Calculated properties

Hf2Cu3Ga (Fmmm) by r2SCAN => unscreened plasma energy of free electrons 4.74 eV, least unscreened plasma energy over polarisations 3.72 eV, lowest plasmon 15.60 eV, plasmonic quality −ε1/ε2 at 633 nm 0.24, sunlight absorbed by an opaque piece 42 %, daylight through a 10 nm film 30 %